{"formula": "InAl₃P₄", "sg": "No. 215", "case": "In-site Ta, an ordered alloy", "xc": "DFT (r2SCAN)", "d_min(Ta–P), q = +2 [Å]": 2.42, "Ta off-site displacement, q = +2 [Å]": 0.02, "d_min(Ta–P), q = +1 [Å]": 2.45, "Ta off-site displacement, q = +1 [Å]": 0.01, "d_min(Ta–P), q = 0 [Å]": 2.47, "Ta off-site displacement, q = 0 [Å]": 0.00}